First-principles data

Within a search for hops corrected in HSE06 (with a learned potential, which alone relaxed some or all structures), monoclinic SmTiO$_3$Cl (C2/m) (ion: H, by: interstitial, directions: 1) is found to have a HSE06-calculated migration energy E$_m$ of H_i along the easiest route of 0.611 eV.